Within r2SCAN+SOC, AgPd3Te (010) (P2_1/m) (7.1 Å slab) (remark: doubtful: it includes the strain energy of another functional's geometry) is found to have an E_surf of 0.9 J m⁻².
Ga4AlPSb4 (R3m) was studied in r²SCAN, where its N(E) within ~0.4 eV of EF equals 0.039 states/eV per atom.
Within PBEsol, Al4Au3MgSr2 (C222) is found to have a N(E) within ~0.4 eV of EF of 0.497 states/eV per atom.
A (110) surface slab of AlCe (~9 Å thick) was studied in PBEsol, where its total magnetic moment per atom equals 0.4 μB per atom.